First-principles data

Compound, Symmetry, Case, Functional, Remark, Result
Na2Ca2(CO3)3, Amm2, -, r2SCAN, -, "rms displacement at 298 K (Na, a) 0.116 Å; rms displacement at 298 K (Na, b) 0.096 Å; rms displacement at 298 K (Na, c) 0.126 Å; rms displacement at 298 K (Ca, a) 0.091 Å; rms displacement at 298 K (Ca, b) 0.079 Å; rms displacement at 298 K (Ca, c) 0.087 Å"
Ta12MoO33, C2, -, r2SCAN, -, highest polar longitudinal frequency 1039 cm-1
NiC2N4H2, Pnnm, -, r2SCAN, -, isochoric specific heat at 298 K 0.892 J/(g K)
tetragonal LaOF, P4/nmm, at 600 K, r2SCAN, -, lattice thermal conductivity 3.5 W/(m K); isotopically pure lattice thermal conductivity 3.5 W/(m K); lattice thermal conductivity in 100 nm grains 2.9 W/(m K); lattice thermal diffusivity 1.4 mm²/s; isochoric heat capacity 2.47 MJ/(m³ K); heat capacity weighted anharmonic linewidth percent of frequency 5.5
Ba2Zr7O16, R-3, at 600 K, r2SCAN, -, frequency below which heat is carried (50%) 63 cm-1; frequency below which heat is carried (90%) 179 cm-1
Ag2TiTeO6, R3, conduction electrons, r²SCAN + SOC, -, Seebeck coefficient at 900 K (doping 1e+18 per cm³) -582 μV/K; Seebeck coefficient at 900 K (doping 1e+19 per cm³) -392 μV/K; Seebeck coefficient at 900 K (doping 1e+20 per cm³) -209 μV/K; Seebeck coefficient at 900 K (doping 1e+21 per cm³) -66 μV/K
6H-Ba3Cr2WO9, P6_3/mmc, T = 600 K, r²SCAN+U, -, lattice thermal conductivity 3.3 W/(m K); isotopically pure lattice thermal conductivity 3.4 W/(m K); lattice thermal conductivity in 100 nm grains 2.5 W/(m K); lattice thermal diffusivity 1.1 mm²/s; isochoric heat capacity 2.93 MJ/(m³ K); heat capacity weighted anharmonic linewidth percent of frequency 2.7
CrO(OH), R3m, -, r²SCAN+U+rVV10 and HSE06, -, strongest infrared line 1973 cm-1; strongest infrared line's intensity 7093 km/mol; total infrared intensity 9392 km/mol; highest polar longitudinal frequency 2645 cm-1
Ba5SnS6, C2/m, -, r²SCAN+rVV10, has imaginary modes, most imaginary phonon frequency -48 cm-1; highest phonon frequency 260 cm-1; highest longitudinal phonon frequency at gamma 260 cm-1
Mg2VO3, Immm, -, r²SCAN+U, -, nearest neighbours (Mg–O) 2.08 Å; nearest neighbours (V–O) 2.13 Å
Bi3GaS6, Cmc2_1, -, r2SCAN, -, powder d 27.2 pm/V; largest d with pump and harmonic polarised alike 38.2 pm/V; Miller ratio 0.027 pm/V
Li2SiF6, P321, -, r2SCAN, -, electron Frohlich coupling 3.94; electron polaron binding 312 meV; electron polaron mass 1.7 m_e; hole Frohlich coupling 17.8; mean longitudinal polar phonon 75 meV